RPBE+D4 run on volume diffusion of carbon in copper (remark: the same calculation in r2SCAN missed its lab check) finished: overall diffusion activation energy (migration plus any defect formation) = 1.23 eV
rev-vdW-DF2 run on volume diffusion of chlorine in rhodium (remark: the same calculation in r2SCAN missed its lab check) finished: overall diffusion activation energy (migration plus any defect formation) = 2.95 eV
RPBE run on Hf migration along the fcc Ir Σ11 (113)[1-10] symmetric tilt GB (remark: the same calculation in r2SCAN missed its lab check) finished: total activation energy for diffusion along [1-10] = 2.71 eV, total activation energy for diffusion along [33-2] = 3.57 eV, minimum activation energy over directions, referenced to bulk diffusion = -1.20 eV, activation energy of the triple product sδD_gb minus that of bulk diffusion (easiest direction) = -1.51 eV
RPBE run on B diffusion along the [1-100] symmetric tilt boundary with a (11-23) boundary plane in hcp Ru (remark: the same calculation in r2SCAN missed its lab check) finished: total activation energy for diffusion along [1-100] = 1.21 eV, total activation energy for diffusion along [11-2-2] = 1.49 eV, minimum activation energy over directions, referenced to bulk diffusion = -0.46 eV, activation energy of the triple product sδD_gb minus that of bulk diffusion (easiest direction) = -2.39 eV
PBEsol run on Nb bulk diffusion in Mo (bcc) (remark: the same calculation in r2SCAN missed its lab check) finished: overall diffusion activation energy (migration plus any defect formation) = 4.26 eV
RPBE run on intergranular diffusion of Mg along the Σ5 (001) twist grain boundary of fcc Al (remark: the same calculation in r2SCAN missed its lab check) finished: total activation energy for diffusion along [310] = 0.85 eV, total activation energy for diffusion along [-130] = 0.88 eV, minimum activation energy over directions, referenced to bulk diffusion = -0.33 eV, activation energy of the triple product sδD_gb minus that of bulk diffusion (easiest direction) = -0.55 eV